Calculated properties

r2SCAN+SOC gives the point defect $\mathrm{Zn_{In}}$ (next to 5 Ca, 3 In, 3 Pt and 1 Sn) in monoclinic Ca2 In3 Pt2 Sn1 (Cm) (16.7% Zn doping) a mean density of states in a window of roughly ±0.4 eV centred on E$_F$ of 0.367 states/eV per atom. DFT-PBEsol predicts that the point defect $\mathrm{Ag_{Mg}}$ in tetragonal Au3 Mg2 Sc2 Zn1 (P$\bar{4}$m2) (1 of 8 replaced) has a mean density of states in a window of roughly ±0.4 eV centred on E$_F$ of 0.501 states/eV per atom. PET-OMAD-S (machine-learned potential) gives AgCu5 (Cmmm) a formation energy of 0.1 eV/atom. PET-MAD-S 1.6 (machine-learned potential) predicts that MgAuZn2 (I4/mmm) has a wavenumber of the lowest-lying optical phonon at the Brillouin zone centre (negative if imaginary) of 102.6 1/cm. DFT-r2SCAN gives a neutral C vacancy (site 1 of 3) in Zr8C4O (P-4m2) (26-atom cell, from the pure elements) a ΔE$_f$ of 2.4 eV. r2SCAN+SOC predicts that tetragonal Pt1 Si2 Zr2 (P4/mbm) has a theoretical bandgap energy of 0.0 eV. r2SCAN+SOC gives the point defect $\mathrm{Ir_{W}}^{0}$ (site 3 of 5) in monoclinic Cu1 Ir5 Mo1 W5 (Pm) (24-atom supercell) a mean density of states in a window of roughly ±0.4 eV centred on E$_F$ of 0.589 states/eV per atom. DFT-PBEsol gives Au substituting for Cd in AgCuCdSiS4 (I-4) (1 in 4) a substitution energy E$_{sub}$ of 1.6 eV. DFT-PBEsol predicts that orthorhombic Ba1 O5 Ru1 Sr2 (Imm2) has a net magnetic moment μ of 0.0 μ_B/atom. DFT-r2SCAN predicts that orthorhombic Fe3 Ir13 (Amm2) has an a-axis lattice constant of 7.623 Å, a unit cell dimension b of 7.597 Å and a c of 7.695 Å. r2SCAN+SOC gives a (001)-oriented tetragonal C2 Nb1 Ta1 surface (I4$_1$/amd) (8.9 Å slab) a work function of 3.5 eV. MS-B86bl gives the (100) surface of ZnGeO3 (Pnma) (7.6 Å film) an ionization potential of 6.5 eV. DFT-HSE06 predicts that the (100) surface of Rh2Pt (Pnma) (10.8 Å film) has a mean density of states in a window of roughly ±0.2 eV centred on E$_F$ of 0.879 states/eV per atom. DFT-r2SCAN gives the point defect $\mathrm{Ba_{i}}^{0}$ in trigonal Ba1 Bi1 O6 Rh1 (P312) (27-atom supercell) a largest atomic shift in the host crystal of 0.425 Å. DFT-r2SCAN gives a (100)-oriented orthorhombic Mn2 N1 P1 Y1 surface (Cmcm) (7.1 Å slab) a net magnetic moment μ of 1.3 μ_B/atom. MVS predicts that monoclinic Nb1 O10 Ta2 V1 (Pm) (remark: doubtful) has a CBM effective mass of 1.58 mₑ. PET-OMat-S (machine-learned potential) predicts that the point defect $\mathrm{Fe_{Al}}$ in tetragonal Al1 Pt3 (I4/mcm) (1 of 8 replaced) has a substitution energy E$_{sub}$ of 2.3 eV. WC predicts that the (010) surface of OsBiSe (P21/c) (16.0 Å film) has an electron affinity χ of 4.4 eV. DFT-r2SCAN predicts that Y substituting for Zr in ZrO2 (Pca21) (1 in 8) has an a-axis lattice constant of 5.263 Å, a unit cell dimension b of 5.156 Å, a c of 5.169 Å, an average of the 7 shortest interatomic distances from the doping site of 2.307 Å and a relative variation of the volume per atom of 2.580 %. r2SCAN+rVV10 gives the point defect $\mathrm{Hf_{In}}$ in thortveitite-type indium disilicate (1 of 6 replaced) a theoretical maximum gap around the Fermi energy of 3.536 eV and a theoretical gap between the highest occupied and lowest unoccupied levels of 0.000 eV. DFT-r2SCAN gives a (110)-oriented tetragonal Al4 In1 Rh5 surface (P4/mmm) (8.4 Å slab) a mean density of states in a window of roughly ±0.2 eV centred on E$_F$ of 0.414 states/eV per atom. DFT-HSE06 predicts that the point defect $\mathrm{Va_{As}}^{0}$ (next to 4 Ga) in monoclinic Al1 As2 Ga5 Sb4 (Cm) (36-atom supercell) (remark: doubtful: a label or description may not fit the structure that was computed) has a theoretical maximum gap around the Fermi energy of 0.204 eV and a theoretical gap between the highest occupied and lowest unoccupied levels of 0.000 eV. r2SCAN+D3(BJ) predicts that Ta substituting for Zr in SrZrTeO6 (P312) (1 in 6) (remark: doubtful: the moment doesn't fit the electron count, so bands are partly filled on this k-mesh) has a net magnetic moment of the simulation cell (spin only) of 0.556 μ_B and a largest local magnetic moment (spin contribution) of 0.081 μ_B. r2SCAN+D3(BJ)-ATM predicts that the point defect $\mathrm{Hg_{Ga}}$ (5-fold site) in orthorhombic Au2 Ga2 Sr1 (Cmme) (1 of 12 replaced) has a substitution energy E$_{sub}$ of 0.6 eV. r2SCAN+rVV10 predicts that a neutral Pb-on-Bi antisite in PbBi2S4 (R-3m) (28-atom cell, from the pure elements) has a ΔE$_f$ of 0.4 eV. DFT-PBEsol predicts that the point defect $\mathrm{P_{i}}^{0}$ in orthorhombic Al1 As6 In6 P1 (Imm2) (28-atom supercell) has a largest atomic shift in the host crystal of 1.215 Å. r2SCAN+SOC predicts that LaRhGe (C2/m) has a mean density of states in a window of roughly ±0.2 eV centred on E$_F$ of 0.451 states/eV per atom. PET-MAD-S 1.6 (machine-learned potential) predicts that SrMgAu2Zn (C2) has an average volume per atom of 22 Å3/atom. HSE12 gives a (010) film of Lu1 O4 Y1 (~7 Å thick, indexed on the ordered crystal's axes) an ionization potential of 5.6 eV. DFT-r2SCAN gives AlGa3Se2S2Te2 (P1) a mass density of 4.317 g cm⁻³, a mean distance to the closest neighbouring atom of 2.383 Å, an a-axis lattice constant of 7.196 Å, a unit cell dimension b of 7.215 Å, a c of 7.237 Å and a mean separation ⟨d⟩ between gallium and its 4 closest neighbors of 2.444 Å. DFT-r2SCAN predicts that the point defect $\mathrm{F_{N}}$ (next to 6 Zr) in tetragonal Hf1 N4 Zr3 (P4/mmm) (1 of 16 replaced) has a substitution energy E$_{sub}$ of 0.6 eV. DFT-HSE06 predicts that monoclinic Cd1 Mg3 O8 Sn2 (Pm) has a mean separation ⟨d⟩ between cadmium and its 6 closest neighbors of 2.321 Å and a mean separation ⟨d⟩ between magnesium and its 6 closest neighbors of 2.167 Å.